First-principles data

hcp Re in P63/mmc, +1.2% biaxial strain in the (0001) plane by EAM (force field) -> lowest optical phonon at the zone centre (negative if imaginary) 130.5 cm⁻¹
WMoGe2Si2 in P4/mmm by MACE-MPA-0 (machine-learned potential) -> lowest optical phonon at the zone centre (negative if imaginary) 106.8 cm⁻¹
hcp Mg in P63/mmc by EAM (force field) -> lowest optical phonon at the zone centre (negative if imaginary) 111.5 cm⁻¹
TiWAl2 in P4/mmm by DFT (PBEsol) -> lowest optical phonon at the zone centre (negative if imaginary) 113.2 cm⁻¹
dolomite (CaMgC2O6), at a pressure of 4 GPa by PET-OMAD-S (machine-learned potential) -> lowest optical phonon at the zone centre (negative if imaginary) 128.8 cm⁻¹
B2 MgAu, ε_[001] = -2.4%, uniaxial by DFT (r2SCAN) -> lowest optical phonon at the zone centre (negative if imaginary) 197.8 cm⁻¹, resistivity from phonons at 300 K (in the basal plane) 5.808 μΩ cm, resistivity from phonons at 300 K (along c) 5.891 μΩ cm, electron-phonon coupling constant λ 0.393, electrons' mean free path at 300 K 16.06 nm
GaAl3Sb2As2 in P-4m2 by PET-OMat-S (machine-learned potential) -> lowest optical phonon at the zone centre (negative if imaginary) 53.94 cm⁻¹
Nb3MoN4 in P-6m2 by PET-OMat-S (machine-learned potential) -> lowest optical phonon at the zone centre (negative if imaginary) 124.6 cm⁻¹
Al2NbRu3 in P4/mmm by DFT (PBEsol) -> lowest optical phonon at the zone centre (negative if imaginary) 99.03 cm⁻¹, resistivity from phonons at 300 K (in the basal plane) 9.781 μΩ cm, resistivity from phonons at 300 K (along c) 10.10 μΩ cm, electron-phonon coupling constant λ 0.218, electrons' mean free path at 300 K 14.51 nm
NiRhAl2 in P4/mmm by DFT (PBE) -> lowest optical phonon at the zone centre (negative if imaginary) 145.7 cm⁻¹
MoSi2-type Ti2Pd, biaxial ε∥ = +0.75%, (001) plane by MACE-MPA-0 (machine-learned potential) -> lowest optical phonon at the zone centre (negative if imaginary) 153.0 cm⁻¹
α-Li2O, at a pressure of 3 GPa by DFT (PBEsol) -> lowest optical phonon at the zone centre (negative if imaginary) 479.1 cm⁻¹, mean lattice thermal conductivity at 300 K 27.13 W/(m K), mean lattice thermal conductivity at 300 K with a single isotope of each element 28.29 W/(m K)